Calculated properties

W(110) (bare) against a-Si3N4 terminated by NH2 at 4.3 per nm² and NH at 4.3 per nm², initial uptake of bis(ethylbenzene)molybdenum after the inhibitor (dimethylamino)trimethylsilane (100 Pa; a layer with a one-molecule gap in each cell wherever it stays), precursor pressure at the surface 10 Pa by transition-state theory on rev-vdW-DF2//r2SCAN+rVV10 (no better than guessing on published processes) (remark: this method missed its lab check on sticking probabilities; first steps on ideal surfaces, not a film's selectivity; one patch of a glass that a learned potential made; the slab has a lower form; this approach missed its lab check on selectivity; uptake on Si3N4 is rough; uptake on W(110) may be too high) -> lg of the substrate-to-substrate uptake rate ratio, W(110) divided by Si3N4, T = 150 °C 19.3, lg of the substrate-to-substrate uptake rate ratio, W(110) divided by Si3N4, T = 250 °C 16.9, lg of the substrate-to-substrate uptake rate ratio, W(110) divided by Si3N4, T = 350 °C 15.3